{"formula": "product-side complex on the gas-phase ligand-exchange pathway from BBr3 + Al(CH3)3 to BBr2CH3 + Al(CH3)2Br", "case": "singlet", "xc": "PBE0-D3(BJ)//ωB97X-D3(BJ)", "remark": "not checked against measurements", "enthalpy at 298 K relative to the separated reactants [kJ/mol]": -175.3}
{"formula": "gas-phase reaction ScCp2(NMe2) → ScCp2 + NMe2", "xc": "r²SCAN-D4//PBE0-D3(BJ)", "remark": "not checked against measurements", "bond dissociation enthalpy at 298 K [kJ/mol]": 302.1}
{"formula": "α-cristobalite SiO2(101) with 4.9 single silanols per nm²", "case": "reaction O-SiMe2(NMe2)* + OH → O-SiMe2(NMeCH2)* + H2O (hydrogen abstraction by a radical; following O-H* + SiMe2(NMe2)2 → O-SiMe2(NMe2)* + HNMe2; the grafted Si is bonded to one O of the surface), 1.63 nm² cell", "xc": "r²SCAN+rVV10", "remark": "not checked against measurements", "reaction energy (from the separated reactants to the separated products) [eV]": -1.06, "reaction energy (from the separated reactants to the adsorbed products, before desorption) [eV]": -1.32, "desorption energy of the gaseous product [eV]": 0.26}
{"formula": "diamond cubic Si", "sg": "Fd-3m", "case": "Ni on Si's site, charge +1, spin 1/2, about C3v symmetry, nucleus: Si with 1 Ni at 2.29 Å and 3 Si at 2.35 to 2.39 Å, 2.29 Å from the atom with the most spin, mean of 3 alike", "xc": "DD-PBE0 on HSE06 geometries", "remark": "sensitive to the k-mesh", "net spin on the atom (in its Voronoi cell) [electrons]": 0.034}
{"formula": "adsorbed tin cluster of 4 atoms on clean α-Al2O3(0001)", "case": "lowest form found, unreacted with the surface", "xc": "HSE06+D3(BJ)//r²SCAN+rVV10", "remark": "the same calculation in r2SCAN+rVV10 missed its lab check; the flat form isn't level", "binding energy per atom against isolated adatoms (positive if bound) [eV]": 1.14, "binding energy per atom against free atoms (positive if bound) [eV]": 3.06, "energy to split into adsorbed clusters of 2 and 2 atoms [eV]": 2.31}
{"formula": "the reaction Si2H6* + Cl* → SiH3SiH2* + HCl* on Mo(110) precovered with 8.9 Cl per nm²", "case": "1.12 nm² cell", "xc": "rev-vdW-DF2", "remark": "not checked against measurements; an adsorbed state may be short-lived", "reaction energy (each species adsorbed separately) [eV]": 0.61}
{"formula": "a regular In-O bond near the interface of amorphous Al2O3 on amorphous InGaZnO4", "case": "3.3 Å into the amorphous InGaZnO4 from interface 2, total charge 0, reaction: In-O + H2O → In-OH + H-O", "xc": "hybrid DFT (HSE06)", "remark": "one path at one site in one model; may include a change elsewhere in the stack; the products have a lower arrangement; not checked against measurements", "reverse barrier [eV]": 0.05, "reaction energy (final less initial state) [eV]": 0.46}
{"formula": "Al2YGe2", "sg": "P-3m1", "case": "r2SCAN structure", "xc": "PBEsol + Boltzmann transport with a constant relaxation time", "remark": "the same calculation in r2SCAN missed its lab check on Hall coefficients for a constant mean free path; so anisotropic that a polycrystal's value can lie far from the mean", "ordinary weak-field Hall coefficient at 295 K (negative if electron-like) (field along a) [×10⁻¹⁰ m³/C]": -3.62, "ordinary weak-field Hall coefficient at 295 K (negative if electron-like) (field along c) [×10⁻¹⁰ m³/C]": -1.46, "ordinary weak-field Hall coefficient at 295 K (negative if electron-like) (averaged over directions) [×10⁻¹⁰ m³/C]": -2.90}
{"formula": "AlN", "case": "Ni at an interstitial site (Ni(i)), charge +2, 2 unpaired electrons, no free-carrier scattering, averaged over directions", "xc": "r²SCAN + T-matrix and Boltzmann transport", "remark": "this method missed its lab check on dopants that give free carriers; the defect's scattering is probably a little low; leaves out scattering by the defect's spin or reorientation", "threshold defect concentration (lowering the lattice thermal conductivity at 300 K by 10%) [cm⁻³]": 5.5e+18, "threshold defect concentration (lowering the lattice thermal conductivity at 300 K by 50%) [cm⁻³]": 7.5e+19}
{"formula": "Ir", "sg": "Fm-3m", "case": "helium interstitial at the 60-degree dislocation with a 1/2⟨110⟩ Burgers vector, Burgers vector 1/2⟨110⟩, line along ⟨110⟩, glide plane (111), one defect per 8.1 Å of line", "xc": "DFT (PBEsol)", "distance from He to its nearest atom (at the core) [Å]": 1.86, "Löwdin charge of He (at the core) [e]": 0.12, "distance of its best site from the core's centre [Å]": 5.2, "excess Voronoi volume of its best site in the clean core [%]": 5.2}
{"formula": "single Cu adatom on the W_0.75Ni_0.25 top layer of W(110)", "xc": "r²SCAN+rVV10", "remark": "the added element's arrangement is assumed", "distance to the nearest W atom (at the easiest hop's saddle) [Å]": 2.47, "height above the clean surface's outermost atom (at the easiest hop's saddle) [Å]": 2.05, "Bader charge (at the easiest hop's saddle) [e]": -0.21, "magnitude of its Hirshfeld spin moment (at the easiest hop's saddle) [μB]": 0.00}
{"formula": "Ni vacancy on Al-terminated D513 Ni2Al3(0001)", "case": "ideal cut, lowest-energy termination", "xc": "r²SCAN + transition-state theory with r²SCAN vibrations", "remark": "this method missed its lab check on pure metals' adatoms; this ideal face wouldn't be stable in equilibrium", "log10 of the defect's own diffusion coefficient in cm²/s at 300 °C": -19.9, "log10 of the surface mass-transport diffusivity δD in cm³/s at 100 °C (stoichiometric crystal)": -44.3, "log10 of the surface mass-transport diffusivity δD in cm³/s at 300 °C (stoichiometric crystal)": -31.7, "log10 of the surface mass-transport diffusivity δD in cm³/s at 400 °C (stoichiometric crystal)": -28.2}